Simulation summary

Task: estimate the DFT (PBEsol) result for TiSe$_2$ (Pbcn, No. 60) (biaxially strained by -1.6% in the (001) plane).
Answer: lowest Γ-point phonon frequency excluding acoustic modes (imaginary reported as negative) 70.40 1/cm

Q: What does r2SCAN meta-GGA give for TaCu (Pnma, No. 62) (cell parameters taken from TaIr)?
A: The mean distance to the closest neighbouring atom is 2.685 Å and the ⟨d⟩ from the Cu site to its 12 NNs is 2.840 Å.

Task: estimate the SOGGA result for Fr2Li3I5 (C2/m).
Answer: formation energy -1.4 eV per atom

Q: What does r2SCAN+SOC give for SrYPtGa (Amm2) (on the lattice of CaYPtGa)?
A: The N(E) within ~0.2 eV of E$_F$ is 0.807 states/eV per atom and the mean Fermi velocity ⟨v$_F$⟩ is 2.851 10⁵ m/s.

Task: estimate the PET-MAD-S 1.6 (machine-learned potential) result for HfZr$_4$MoN$_6$ (P3m1, No. 156).
Answer: V/N 12 Å^3/atom

Task: estimate the DFT (PBEsol) result for Lu$_4$N$_2$O$_3$ (C2/m, No. 12).
Answer: formation energy -2.6 eV per atom

Q: What does DFT (PBEsol) give for SrCdSn (P6$_3$mc, No. 186)?
A: The bulk modulus K is 43 GPa.

Task: estimate the r2SCAN+rVV10 result for NiC$_2$N$_2$SeS (Cm, No. 8).
Answer: V/N 16 Å^3/atom